First-principles data

We ran MS-B86bl on AlPtSr2 (R3m) and found that its theoretical electronic band gap is 0.00 eV.
We ran r²SCAN on Cd2SeTe (P3m1) and found that its theoretical electronic band gap is 0.65 eV.